HSE06 gives MgSb (Pbca, no. 61) a calculated minimum direct energy gap of 0.96 eV, a calculated band-gap energy (incl. SOC) of 0.65 eV and a calculated direct band gap with SOC of 0.90 eV.
r²SCAN gives MgRuGa (Pmmm, no. 47) an unscreened plasma energy of the conduction electrons of 5.18 eV, an unscreened plasma energy (minimum over polarisation directions) of 4.03 eV, an energy of the lowest plasmon mode of 16.30 eV, a plasmonic quality factor −ε_1/ε_2 at 633 nm of 0.44, a solar absorptance α_s (opaque) of 44 % and a fraction of daylight transmitted by a 10-nm-thick film of 50 %.